Calculations on HfTiSiGe in Pmma with WC yield a theoretical bandgap of 0.00 eV.
Calculations on TaNbP2 in Imm2 (-3% biaxial strain in the (010) plane) with PET-MAD-S 1.6 (machine-learned potential) (remark: without LO-TO splitting) yield a highest optical phonon frequency at Γ of 389 cm⁻¹.